Simulation summary

Crystal & Space group & Functional & Result \\
\hline
U$_6$Co & I4/mcm & r2SCAN & mean Bader basin volume V$_{Bader}$ of U 20.2 Å3; mean Bader basin volume V$_{Bader}$ of Co 13.5 Å3 \\
Cs$_2$Sn$_2$Ge$_2$O$_7$ & P-3m1 & r2SCAN & mean Bader basin volume V$_{Bader}$ of Cs 32.9 Å3; mean Bader basin volume V$_{Bader}$ of Sn 27.1 Å3; mean Bader basin volume V$_{Bader}$ of Ge 8.1 Å3; mean Bader basin volume V$_{Bader}$ of O 16.6 Å3 \\